First-principles data

Formula, Functional, Remark, Density ρ [g/cm3], Young's modulus (Y) [GPa], Mean coordination number, Average bond length [Å], Formation energy per atom [eV/atom]
"amorphous Ge–Te–Se (44 at.% Ge, 28 at.% Te and 28 at.% Se)", r2SCAN+rVV10, a learned potential made the glass, 5.124, 29.284, 2.867, 2.593, -0.046